Simulation summary

Compound; Space group; System; Theory; Result; expt.
NiPd3; P4/mmm, #123; (102) face; DFT-r2SCAN; surface energy γ 1.57 J/m^2; -
Ag3ScSb2S6; R3; (11-20) surface; r2SCAN+rVV10; surface energy γ 0.52 J/m^2; -
Co5SiB2; I4/mcm, #140; (112) face; DFT-r2SCAN; surface energy γ 2.36 J/m^2; -
Cr5O12; Pbcn, #60; -; r2SCAN+U; formation energy per atom -1.82 eV atom⁻¹; formation enthalpy = -1.7613 eV/atom (298 K)
Cr2MoO6; Pbcn, #60; (130) face, on: anion; r2SCAN+U; E_ads(H) on an anion -1.55 eV; -
KScOF2; P4/mmm, #123; -; DFT-HSE06; calculated VBM–CBM gap 5.61 eV; -
Cs2Ag2PdTe3; P21/m; -; r2SCAN+rVV10; cell volume per atom 31.9 Å^3/atom; -
Cs2Sn2O3; I213, #199; -; r2SCAN+rVV10; "modulus of rigidity 14 GPa; modulus of elasticity 36 GPa"; -